[GW (G0W0@PBE)] zinc-blende InP: calculated Eg = 1.17 eV [measured: band gap 1.34 eV (zincblende, 298 K, direct)]